{"compound": "BSiPN4", "space_group": "#146", "system": "ε_biax = +1.5% in the (10-10) plane", "method": "r2SCAN", "volume [Å³ per atom]": 12.0}